With B3LYP-D4/C-PCM with 12 explicit outer waters, we obtain for [Ge(C4H5O5)(OH)3]⁰(aq) (trigonal bipyramidal, singlet, ligand bound by 1 alcohol O and 1 carboxyl O, protonated at carboxyl O ×2; ligand, in any protonation state: L-malate) an average germanium–alcohol O bond length of 1.814 Å, a Ge–O(ligand carboxyl) bond distance (mean) of 2.160 Å, a mean Ge–O(hydroxido) bond length of 1.799 Å, a H-bond count with outer waters (solute as donor) of 4 and a number of hydrogen bonds accepted from outer-sphere water molecules of 8.

With PBE0-D3(BJ) on r2SCAN+rVV10 geometries, we obtain for one Ne atom in glassy MgAl2O4 (lowest-energy solute site in one amorphous cell, centred 2.33 Å from the nearest atom of the solute-free host, minimum solute–host separation r(Ne–O) = 2.49 Å) (remark: not checked against measurements; a learned potential made the glass) a binding energy of the dissolved species in the host (free gas as zero, negative if bound) of 0.65 eV.

Calculations on the reaction HfBr4* + SiH3* → HfBr3* + SiH3Br* on Si-terminated HfSi(210) (axes b < c < a) with r2SCAN+rVV10//rev-vdW-DF2 (remark: this method puts whole depositions too far uphill) yield a ΔE of reaction with adsorbates at infinite separation of 0.33 eV.

With DLPNO-CCSD(T)/CBS//B3LYP-D4 plus ωB97M-V/SMD solvation, we obtain for the aqueous cleavage of the B-O bond of [BF3-OH]⁻ by HF with H3O⁺ (1 M pre-complexed etchant, +3 explicit H2O, direct reaction, no adduct formed) (remark: this method missed its lab check; the change with temperature is unreliable) a log10 of the pseudo-first-order Eyring rate constant per bond in s⁻¹ at 80 °C and 1 mol/L preassociated etchant of 1.7.

Calculations on the reaction TiH* + 3 F* → Ti vacancy + TiHF3(g) at a top Ti atom (originally bonded to 4 O and 2 F) on fluorinated anatase TiO2(101) surface bearing 10.3 F per nm² (1.16 nm² surface cell) with HSE06-D3(BJ)//r2SCAN+rVV10 (remark: not checked against measurements; a state may be metastable) yield an energy to desorb the etch product of 3.83 eV.

Calculations on the etch step (*N)TiF3 + HCl(g) → *NH + TiClF3(g) (HCl breaking the last Ti-N back bond; once the site has reacted with 2 HF; Ti in place of the reacting Si atom; the site also has a dative bond to *NH; the site also has a dative bond to *NH2) on β-Si3N4(0001) with a mixed termination of 6.0 NH2 nm⁻² and 6.0 NH nm⁻² (1.50 nm² surface cell) with RPBE//r2SCAN+rVV10 (remark: not checked against measurements; a proton is already shared or passed in the adsorbed state; the reference surface relaxed to a lower form) yield an adsorption energy E_ads before reaction (negative = exothermic) of -0.55 eV.

Calculations on the reaction SiH2I2* → SiHI2* + H* on Si-terminated PtSi(011) (axes b < a < c) precovered with 6.3 Cl per nm² (surface cell area 1.58 nm²) with rev-vdW-DF2 (remark: this method missed its lab check on clean surfaces' barriers; the surface itself rearranges; it binds differently on the clean surface) yield a difference in gas-referenced transition-state energy between the covered and clean surfaces (covered − clean) of 1.15 eV.

Calculations on a 3-atom Sn cluster on Ag(111) (lowest heaped or upright form) with r2SCAN+rVV10 yield a d_min(Sn-Sn) in the cluster of 2.80 Å, a minimum distance to surface Ag atoms of 2.75 Å, a cluster net charge from Bader analysis of 0.30 e, a Hirshfeld-partitioned net spin moment on the supported cluster of 0.0 μB and an adhesion energy of the cluster to the support, without cluster relaxation energy (positive = attractive) of 3.84 eV.

With harmonic transition-state theory on rev-vdW-DF2, we obtain for the surface step Ni(CO)4(ads) → Ni(CO)3(ads) + CO(ads) on Al/Ni-terminated NiAl(110) with a preadsorbed H coverage of 10.7 nm⁻² (surface cell area 0.94 nm²) (remark: this method missed its lab check on clean surfaces' barriers; the saddle has no imaginary mode on a rigid slab; the layer rearranges into a higher form than its reference, and a lower one may exist; any barrier to entering the layer is left out; may be too fast, as any rise to the separated fragments isn't counted) a log10 γ (reaction probability per gas-phase collision with the surface, no blocking by the layer, 300 °C) of -2.7.

With HSE06 on r2SCAN+rVV10 geometries, we obtain for polar orthorhombic (Pca21) HfO2 with Al on 6.25% of the cation sites and Ta on 6.25% of the cation sites ((001) film at 0% biaxial strain, one quasi-random Hf28Al2Ta2O64 cell, uniform polarization reversal through the tetragonal structure) (remark: the tetragonal structure is distorted) a calculated electronic band gap (at the transition state) of 5.6 eV.

With B3LYP-D4/C-PCM with no outer waters, we obtain for aqueous [Ba(H3SiO4)(H2O)8]⁺ (capped square antiprismatic, singlet, ligand bound by 1 OH, protonated at O ×2 and coordinated O; ligand, in any protonation state: silicate) a highest harmonic vibrational frequency of 3851 cm-1.

With r²SCAN, we obtain for a free-standing 2.32 nm thick (0001) film of Ti (space group P63/mmc) (10 atomic layers) (remark: magnetic here, unlike the bulk, perhaps spuriously) an optimized spacing between layers 1 and 2, counted from the top surface of 2.199 Å, an optimized spacing between layers 2 and 3, counted from the top surface of 2.405 Å and an optimized spacing between layers 3 and 4, counted from the top surface of 2.289 Å.